Calculated properties

4H-SiC in P63mc, Cl on C's site next to vanadium (V, which isn't a vacancy) on Si's site, 4H polytype, charge -1, spin 3/2, on the hexagonal site of C and the hexagonal site of Si, about Cs symmetry, nucleus: C with 3 Si at 1.83 to 1.84 Å and 1 V at 1.99 Å, 1.99 Å from the atom with the most spin, mean of 3 alike by r2SCAN on HSE06 geometries (remark: in a test radical the isotropic part was over 25% off the all-electron value) => A$_{iso}$(¹³C) -7.94 MHz, ¹³C anisotropic hyperfine parameter b (A∥ = a + 2b) -0.56 MHz